Simulation summary

Cmce CoGe2(201) on P43212 SiO2(100); r2SCAN+rVV10 with HSE06 band edges (remark: this method failed a lab check: a barrier's change between two metals on one substrate); electron barrier 3.73 eV; hole barrier 3.86 eV
W on CdTe(001); r2SCAN with HSE06 band edges (remark: this method failed a lab check: a barrier's change between two contacts on one III–V crystal; this method failed a lab check: a barrier's change between two nitrides or other such compounds on Si or Ge); electron barrier 0.70 eV; hole barrier 0.54 eV [experimental value: W on CdTe: Schottky barrier for holes = 1.05 eV]
GaP (100)–Zr3In interface; r2SCAN with HSE06 band edges (remark: this method failed its lab check); electron barrier 1.03 eV; hole barrier 1.21 eV
In in place of Si at the interface of WSi2(110) on Si(001), 1.12×10¹⁴ per cm²; HSE06 hybrid DFT (remark: an idealized interface; the same calculation in r2SCAN failed its lab check); electron barrier 0.73 eV; hole barrier 0.42 eV
CdZnTe2 (001)–VAu2 interface; r2SCAN with HSE06 band edges (remark: this method failed its lab check); electron barrier 0.65 eV; hole barrier 0.83 eV
Ge (111)–ScPt3 interface; r2SCAN with HSE06 band edges (remark: this method failed its lab check); electron barrier 0.72 eV; hole barrier -0.07 eV
Ge in place of Si at the interface of NiSi(010) on Si(001), 1.69×10¹⁴ per cm²; HSE06 hybrid DFT (remark: an idealized interface; the same calculation in r2SCAN failed its lab check); electron barrier 0.67 eV; hole barrier 0.48 eV
single-layer WSe2/amorphous Ta0.9Ga0.1O2.4 interface; r2SCAN with hybrid band edges (remark: a learned potential made the glass; this method failed its lab check); electron barrier 0.244 eV; hole barrier 3.649 eV
Ca2SnO4 (101) contacted by MnAs (10-10); r2SCAN+rVV10 with HSE06 band edges (remark: this method failed a lab check: a barrier's change between two metals on one substrate); electron barrier 1.30 eV; hole barrier 3.18 eV
H-terminated diamond (111)–Yb interface; r2SCAN with HSE06 band edges (remark: this method failed its lab check); electron barrier 3.67 eV; hole barrier 1.63 eV
ZrOS (100) contacted by Lu (10-10); r2SCAN+rVV10 with HSE06 band edges (remark: this method failed a lab check: a barrier's change between two metals on one substrate); electron barrier 0.46 eV; hole barrier 3.02 eV
diamond (100)–YH2 interface; r2SCAN with HSE06 band edges (remark: this method failed its lab check); electron barrier 4.33 eV; hole barrier 0.96 eV
Si (110)–PtSi interface, with interfacial Ag; r2SCAN with HSE06 band edges (remark: this method failed its lab check); electron barrier 0.70 eV; hole barrier 0.42 eV
amorphous Ti0.7Ba0.3O1.7 on 4H-SiC; r2SCAN with hybrid band edges (remark: a learned potential made the glass; this method failed a lab check: barrier for electrons); electron barrier -0.058 eV
WO3 (001) contacted by HfW2 (100); r2SCAN+rVV10 with HSE06 band edges (remark: this method failed a lab check: a barrier's change between two metals on one substrate); electron barrier -0.95 eV; hole barrier 2.61 eV
YBO3 (100) contacted by In (101); r2SCAN+rVV10 with HSE06 band edges (remark: this method failed a lab check: a barrier's change between two metals on one substrate); electron barrier 2.86 eV; hole barrier 4.25 eV
CoAsS (010) contacted by CoGe (001); r2SCAN+rVV10 with HSE06 band edges (remark: this method failed a lab check: a barrier's change between two metals on one substrate); electron barrier 0.82 eV; hole barrier 0.97 eV
Ca3GeO (001) contacted by TiW (110) [bcc (110)]; r2SCAN+rVV10 with HSE06 band edges (remark: this method failed a lab check: a barrier's change between two metals on one substrate); electron barrier 0.92 eV; hole barrier -0.31 eV
TiN (100)/single-layer SnS2; r2SCAN+rVV10 with HSE06 band edges (remark: this method failed a lab check: a barrier's change between two contacts, against spectra); electron barrier 0.133 eV; hole barrier 2.33 eV
Al3Sc (111) on LiCl (001); r2SCAN+rVV10 with HSE06 band edges; electron barrier 3.48 eV
V3Pt on GaN(10-10); r2SCAN with HSE06 band edges (remark: this method failed its lab check); electron barrier 0.79 eV; hole barrier 2.36 eV
GaSe (0001) (P63/mmc) contacted by NbTe2 (20-1); r2SCAN+rVV10 with HSE06 band edges (remark: this method failed a lab check: a barrier's change between two metals on one substrate); electron barrier 1.10 eV; hole barrier 0.70 eV
Lu2Sn2O7 (110) contacted by Cu2SnTe3 (010); r2SCAN+rVV10 with HSE06 band edges (remark: this method failed a lab check: a barrier's change between two metals on one substrate); electron barrier 1.44 eV; hole barrier 3.01 eV
YOF (0001) contacted by NiGe (101); r2SCAN+rVV10 with HSE06 band edges (remark: this method failed a lab check: a barrier's change between two metals on one substrate); electron barrier 3.47 eV; hole barrier 3.19 eV
Si (100)–LuSi interface, with interfacial La; r2SCAN with HSE06 band edges (remark: this method failed its lab check); electron barrier 0.26 eV; hole barrier 0.86 eV
MoSi2 on 4H-SiC(000-1); r2SCAN with HSE06 band edges (remark: this method failed its lab check); electron barrier 1.47 eV; hole barrier 1.67 eV [experimental value: MoSi2 on SiC (6H): Schottky barrier for electrons = 1 eV ((0001) face, n-type, Si-face, as-deposited sputtered contact)]
Nb3In on Si(110); r2SCAN with HSE06 band edges (remark: this method failed its lab check); electron barrier 0.45 eV; hole barrier 0.67 eV
Pm-3m HoRh(110) on Fm-3m GeTe(110); r2SCAN+rVV10 with HSE06 band edges (remark: this method failed a lab check: a barrier's change between two metals on one substrate; 4f levels left out); electron barrier 0.39 eV; hole barrier -0.11 eV
single-layer WS2/amorphous Si0.9Dy0.1O1.95 interface; r2SCAN with hybrid band edges (remark: a learned potential made the glass; this method failed its lab check; 4f levels left out); electron barrier 2.61 eV; hole barrier 4.168 eV
Si (111)–RhPb2 interface; r2SCAN with HSE06 band edges (remark: this method failed its lab check); electron barrier 0.68 eV; hole barrier 0.43 eV
Ta3N5 (110) contacted by Re (10-11); r2SCAN+rVV10 with HSE06 band edges (remark: this method failed a lab check: a barrier's change between two metals on one substrate); electron barrier 0.19 eV; hole barrier 2.05 eV
β-Ga2O3 (001)–HfZn2 interface; r2SCAN with HSE06 band edges (remark: this method failed its lab check); electron barrier 0.01 eV; hole barrier 4.18 eV